Al₄BaMg₈ (space group I4/mmm), point defect Cd_Mg (10-fold site), 1 in 32 by r2SCAN+SOC (remark: doubtful: it includes the strain energy of another functional's geometry) -> ΔE_sub -0.15 eV
HfPt₂S₃Se₃, point defect N_S (site 2 of 3) in a sheet, 1 in 9 by r2SCAN+rVV10 (remark: doubtful) -> ionisation energy 5.75 eV